First-principles data

Nb3Se2 (I4/mmm) | phonons alone in PBEsol, at 300 K | electronic mean free path ℓ at room temperature: 8.2 nm
Al4Ge2PtTb2 (#139) | phonons alone in PBEsol, at 300 K | electronic mean free path ℓ at room temperature: 7.7 nm